amorphous SiO2 with 4.1 OH/nm², reaction O-H* + HfCl4 → O-HfCl3* + HCl at a full inhibitor layer of acetic acid (bound by AcOH + OH* → C2H3O2* + H2O; 3.4 per nm²), less one molecule per cell,, supercell area 1.45 nm², p_gas = 10 Pa / transition-state theory on ωB97M-V//r2SCAN+rVV10 (remark: not checked against measurements; one patch of a glass that a learned potential made; the slab has a lower form; with estimated vibrations) / Arrhenius activation energy of the reaction from the adsorbed state (250 °C) 0.83 eV / log10 of the rate constant of the reaction from the adsorbed state in s⁻¹ (250 °C) 5.2 / log10 of the reverse rate constant in s⁻¹ (250 °C) 9.9 / log10 of the reaction probability per collision (250 °C) -0.2
model native oxide of Cu: Cu2O(100), bridging OH coverage 5.6 per nm², reaction O-H* + Mo(cht)(CO)3 → O-Mo(CO)3(cht·H)* (Mo(cht)(CO)3 = tricarbonyl(cycloheptatriene)molybdenum), supercell area 1.43 nm², p_gas = 10 Pa / transition-state theory on HSE06-D3(BJ)//r2SCAN+rVV10 (remark: r2SCAN+rVV10 missed its lab check on sticking probabilities; a higher saddle may lie on the way; with estimated vibrations) / Arrhenius activation energy of the reaction from the adsorbed state (250 °C) 0.87 eV / log10 of the rate constant of the reaction from the adsorbed state in s⁻¹ (250 °C) 3.4 / log10 of the reverse rate constant in s⁻¹ (250 °C) 9.7 / log10 of the forward rate per site in s⁻¹, ignoring the reverse reaction (250 °C) -1.1
clean tungsten (110) surface, reaction PhNMe2 → C8H10N* + H* (by C-H scission; PhNMe2 = N,N-dimethylaniline), supercell area 1.13 nm², p_gas = 10 Pa / transition-state theory on rev-vdW-DF2//r2SCAN+rVV10 (remark: this method missed its lab check on sticking probabilities) / Arrhenius activation energy of the reaction from the adsorbed state (250 °C) 0.66 eV / log10 of the rate constant of the reaction from the adsorbed state in s⁻¹ (250 °C) 6.7 / log10 of the reverse rate constant in s⁻¹ (250 °C) -0.8 / log10 of the reaction probability per collision (250 °C) 0.0
clean copper (111) surface, reaction MoO2Cl2 → MoO2Cl* + Cl* at a full inhibitor layer of acetic acid (bound by AcOH → C2H3O2* + ½ H2; 6.7 per nm²), supercell area 1.48 nm², p_gas = 10 Pa / transition-state theory on r2SCAN+rVV10 (remark: not checked against measurements; from a constrained structure, not a true saddle; the inhibitors move aside, over an unknown barrier; the top may be a constrained point on the way into the layer; with estimated vibrations) / Arrhenius activation energy of the reaction from the adsorbed state (400 °C) 0.53 eV / log10 of the prefactor of the reaction from the adsorbed state in s⁻¹ (400 °C) 13.3 / log10 of the rate constant of the reaction from the adsorbed state in s⁻¹ (400 °C) 9.4 / log10 of the reverse rate constant in s⁻¹ (400 °C) 5.9 / log10 of the forward rate per site in s⁻¹, ignoring the reverse reaction (400 °C) 0.1
clean ruthenium (0001) surface, reaction Ru(tmm)(CO)3 → Ru(tmm)(CO)2* + CO* (Ru(tmm)(CO)3 = tricarbonyl(trimethylenemethane)ruthenium) at a full inhibitor layer of pentanenitrile (bound by BuCN → C5H8N* + ½ H2; 2.5 per nm²), supercell area 1.57 nm², p_gas = 10 Pa / transition-state theory on rev-vdW-DF2//r2SCAN+rVV10 (remark: not checked against measurements; from a constrained structure, not a true saddle; the inhibitors move aside, over an unknown barrier; the top may be a constrained point on the way into the layer; with estimated vibrations) / Arrhenius activation energy of the reaction from the adsorbed state (250 °C) 1.13 eV / log10 of the rate constant of the reaction from the adsorbed state in s⁻¹ (250 °C) 2.0 / log10 of the reverse rate constant in s⁻¹ (250 °C) 2.6 / log10 of the forward rate per site in s⁻¹, ignoring the reverse reaction (250 °C) -6.7
amorphous TiO2 with 4.1 OH per nm², reaction O-[C6H11]* + Ru(EtCp)2 → O-Ru(EtCp)* + [C6H11]EtCp (Ru(EtCp)2 = bis(ethylcyclopentadienyl)ruthenium) at a full inhibitor layer of 3-hexyne (bound by hexyne + H* → C6H11*; 2.7 per nm²), 1.46 nm² cell, gas at 10 Pa / transition-state theory on optB88-vdW//r2SCAN+rVV10 (remark: not checked against measurements; a higher saddle may lie on the way; an unconfirmed saddle; one patch of a glass that a learned potential made; with estimated vibrations) / Arrhenius activation energy of the reaction from the adsorbed state (250 °C) 2.92 eV / log10 of the rate constant of the reaction from the adsorbed state in s⁻¹ (250 °C) -15.4 / log10 of the reverse rate constant in s⁻¹ (250 °C) -2.6 / log10 of the reaction probability per collision (250 °C) -26.0
aminated (001) surface of monoclinic HfO2 with bridging NH2 and OH densities of 3.8 and 3.8 nm⁻², respectively, reaction NH2* + aniline → NHPh* + NH3, supercell area 1.06 nm², p_gas = 10 Pa / transition-state theory on rev-vdW-DF2//r2SCAN+rVV10 (remark: this method missed its lab check on sticking probabilities; the slab has a lower form) / Arrhenius activation energy of the reaction from the adsorbed state (250 °C) 0.73 eV / log10 of the rate constant of the reaction from the adsorbed state in s⁻¹ (250 °C) 5.9 / log10 of the reverse rate constant in s⁻¹ (250 °C) 12.5 / log10 of the reaction probability per collision (250 °C) -5.1
amorphous Si3N4 with surface densities of 4.3 NH2 and 4.3 NH per nm², reaction RuCpEt(CO)2 → RuC9H10O2* (in which the surface's Si-N bond parts; RuCpEt(CO)2 = dicarbonyl(cyclopentadienyl)(ethyl)ruthenium) at a full inhibitor layer of acetic acid (bound by AcOH + NH2* → C2H3O2* + NH3; 4.3 per nm²), less one molecule per cell,, supercell area 1.16 nm², p_gas = 10 Pa / transition-state theory on ωB97M-V//r2SCAN+rVV10 (remark: not checked against measurements; its edge-sharing tetrahedra may be unusually reactive; one patch of a glass that a learned potential made; the slab has a lower form; with estimated vibrations) / Arrhenius activation energy of the reaction from the adsorbed state (250 °C) 1.48 eV / log10 of the rate constant of the reaction from the adsorbed state in s⁻¹ (250 °C) -3.2 / log10 of the reverse rate constant in s⁻¹ (250 °C) -1.1 / log10 of the forward rate per site in s⁻¹, ignoring the reverse reaction (250 °C) -9.0
clean molybdenum (110) surface, reaction HfCl4 → HfCl3* + Cl* at a full inhibitor layer of (dimethylamino)trimethylsilane (bound by SiMe3(NMe2) → SiC5H14N* + ½ H2; 2.0 per nm²), less one molecule per cell,, supercell area 1.54 nm², p_gas = 10 Pa / transition-state theory on r2SCAN+rVV10 (remark: not checked against measurements; with estimated vibrations) / Arrhenius activation energy of the reaction from the adsorbed state (250 °C) 0.16 eV / log10 of the prefactor of the reaction from the adsorbed state in s⁻¹ (250 °C) 13.1 / log10 of the rate constant of the reaction from the adsorbed state in s⁻¹ (250 °C) 11.6 / log10 of the reverse rate constant in s⁻¹ (250 °C) 11.7 / log10 of the forward rate per site in s⁻¹, ignoring the reverse reaction (250 °C) 4.1
amorphous Ta2O5 with 4.7 OH/nm², reaction [C2H3O2]* + MoO2Cl2 → Cl* + [C2H3O2]MoO2Cl* at a full inhibitor layer of acetic acid (bound by AcOH + OH* → C2H3O2* + H2O; 3.9 per nm²), supercell area 1.27 nm², p_gas = 10 Pa / transition-state theory on ωB97M-V//r2SCAN+rVV10 (remark: not checked against measurements; a lower path may exist; from a constrained structure, not a true saddle; one patch of a glass that a learned potential made; the reference layer relaxed to a lower form; the slab has a lower form; the top may be a constrained point on the way into the layer; with estimated vibrations) / Arrhenius activation energy of the reaction from the adsorbed state (400 °C) 0.84 eV / log10 of the rate constant of the reaction from the adsorbed state in s⁻¹ (400 °C) 7.3 / log10 of the forward rate per site in s⁻¹, ignoring the reverse reaction (400 °C) 3.1
amorphous Al2O3 (7.2 OH per nm²) with Ru(tmm)(CO)3 chemisorbed as O-Ru(CO)3(tmm·H)* via H transfer from O-H* to the tmm ligand, reaction Ru(CO)3(tmm·H)* + H2 → Ru(CO)2(tmm·H)(H2)* + CO, supercell area 1.11 nm², p_gas = 10 Pa / transition-state theory on r2SCAN+rVV10 (remark: not checked against measurements; a higher saddle may lie on the way; a lower path may exist; one patch of a glass that a learned potential made; the ligand could probably leave far faster unaided; the precursor's own reaction is doubtful; the saddle covers only part of the step; the saddle may be that of another motion; the slab has a lower form; with estimated vibrations) / Arrhenius activation energy of the reaction from the adsorbed state (250 °C) 1.51 eV / log10 of the prefactor of the reaction from the adsorbed state in s⁻¹ (250 °C) 14.4 / log10 of the rate constant of the reaction from the adsorbed state in s⁻¹ (250 °C) -0.2 / log10 of the reverse rate constant in s⁻¹ (250 °C) 9.4 / log10 of the reaction probability per collision (250 °C) -13.0
clean TiN(100), reaction Ru(tmm)(CO)3 → Ru(tmm)(CO)2* + CO* (Ru(tmm)(CO)3 = tricarbonyl(trimethylenemethane)ruthenium) at a full inhibitor layer of hexafluoroacetylacetone (enol) (bound by Hhfac → C5HO2F6* + ½ H2; 2.8 per nm²), less one molecule per cell,, supercell area 1.78 nm², p_gas = 10 Pa / transition-state theory on optB88-vdW//r2SCAN+rVV10 (remark: not checked against measurements; its electronic state is in doubt; the inhibitors move aside, over an unknown barrier; with estimated vibrations) / Arrhenius activation energy of the reaction from the adsorbed state (250 °C) 1.39 eV / log10 of the rate constant of the reaction from the adsorbed state in s⁻¹ (250 °C) -2.1 / log10 of the reverse rate constant in s⁻¹ (250 °C) 8.0 / log10 of the forward rate per site in s⁻¹, ignoring the reverse reaction (250 °C) -8.9
a-MoO3 with 4.1 OH/nm² (Mo native oxide model), reaction O-H* + HfCl4 → O-HfCl3* + HCl at a full inhibitor layer of 3-hexyne (bound by hexyne + H* → C6H11*; 2.7 per nm²), less one molecule per cell,, supercell area 1.46 nm², p_gas = 10 Pa / transition-state theory on r2SCAN+rVV10 (remark: not checked against measurements; a surface atom is drawn up, over an unknown barrier; from a constrained structure, not a true saddle; one patch of a glass that a learned potential made; the products lie above the transition state; with estimated vibrations) / Arrhenius activation energy of the reaction from the adsorbed state (250 °C) 0.35 eV / log10 of the prefactor of the reaction from the adsorbed state in s⁻¹ (250 °C) 13.1 / log10 of the rate constant of the reaction from the adsorbed state in s⁻¹ (250 °C) 9.8 / log10 of the reaction probability per collision (250 °C) -1.1
H/Si(100)-(2×1) at one H per dimer atom, reaction Si-H* + butanal → Si-(butanal·H)*, supercell area 1.18 nm², p_gas = 10 Pa / transition-state theory on HSE06-D3(BJ)//r2SCAN+rVV10 (remark: r2SCAN+rVV10 missed its lab check on sticking probabilities) / Arrhenius activation energy of the reaction from the adsorbed state (250 °C) 1.15 eV / log10 of the rate constant of the reaction from the adsorbed state in s⁻¹ (250 °C) 0.5 / log10 of the reverse rate constant in s⁻¹ (250 °C) -11.1 / log10 of the reaction probability per collision (250 °C) -13.0
hydroxylated ZrO2(-111) in the monoclinic phase, with 4.5 bridging OH/nm², reaction Ru(tmm)(CO)3 → Ru(tmm)(CO)2* + CO (Ru(tmm)(CO)3 = tricarbonyl(trimethylenemethane)ruthenium) at a full inhibitor layer of acetylacetone (enol) (bound by Hacac + OH* → C5H7O2* + H2O; 3.0 per nm²), less one molecule per cell,, supercell area 1.33 nm², p_gas = 10 Pa / transition-state theory on ωB97M-V//r2SCAN+rVV10 (remark: not checked against measurements; a spectator ligand has slipped on or left its metal; the reference layer relaxed to a lower form; with estimated vibrations) / Arrhenius activation energy of the reaction from the adsorbed state (250 °C) 1.94 eV / log10 of the rate constant of the reaction from the adsorbed state in s⁻¹ (250 °C) -5.8 / log10 of the reverse rate constant in s⁻¹ (250 °C) 8.6 / log10 of the reaction probability per collision (250 °C) -17.9